third transition state in the aqueous cleavage of the Ti-O bond of Ti(OSiH3)2(OH)-OSiH3 (a cluster model of a silicate of Ti) by F⁻, 3 further explicit waters, etchant at 1 mol/L, a path on which the metal first binds the new group; at this point: Ti-O breaks by ωB97M-V/SMD//B3LYP-D4 (remark: the vibrations don't confirm a saddle) → intrinsic atomic orbital partial charge on the central titanium atom 1.46 e, leaving O atom charge (IAO) -0.91 e